Calculated properties

formula & space group & case & functional & remark & result \\
\hline
Si-terminated fluorite NiSi2(111) under a thin melt-quenched TaN layer & - & layer areal density 44 atoms nm⁻², mean over 2 realizations, cleaved with the outermost plane 0.78 Å above the underlying (Ni) plane, surface cell of 151 Å² & LAK + Boltzmann transport & the same calculation in r2SCAN missed its lab check on pure metals; a learned potential made the layer & surface diffuseness 1 − p (0 = fully specular) 0.802; surface-scattering contribution to the resistivity–thickness product per surface, thick-film limit 25.11 μΩ cm nm \\
gas-phase dissociative ionization e⁻ + Ni(acac) → Ni⁺ + acac + 2 e⁻ & - & acac: acetylacetonato & ωB97M-V//ωB97X-D3(BJ) & not checked against measurements & reaction threshold energy from thermochemistry at 0 K 11.55 eV \\
aqueous [TiOCl$_{2}$(OH)$_{2}$]²⁻ ion & - & distorted trigonal bipyramidal, singlet & ωB97M-V/SMD//B3LYP-D4 with no outer waters & - & Ti charge in Knizia's intrinsic atomic orbital scheme 1.28 e; mean IAO charge of the coordinated chlorine atoms -0.66 e; average IAO charge per hydroxide ligand -0.57 e; oxo oxygen partial charge from intrinsic atomic orbital analysis -0.81 e; most positive IAO partial charge among the hydrogen atoms 0.378 e \\
monoclinic SrIn$_{4}$ & C2/m & r2SCAN-optimized geometry with lattice parameters b < c < a & HSE06 + Boltzmann transport with a constant mean free path & the same calculation in r2SCAN missed its lab check; the mean Hall coefficient's sign depends on the scattering that is assumed; so anisotropic that a polycrystal's value can lie far from the mean & orientationally averaged weak-field ordinary Hall coefficient at 295 K -1.56 ×10⁻¹⁰ m³/C \\